Calculated properties

Calculations on Ba₃PbF₈ (#139) with DFT-r2SCAN yield an ab-plane hole mass of 3.1 mₑ.

Calculations on K₃NpO₄(OH)₂ (#56) with DFT-r2SCAN yield a m*_h,b of 4.3 mₑ, a hole eff. mass (c direction) of 5.3 mₑ and an effective hole mass parallel to a of 6.1 mₑ.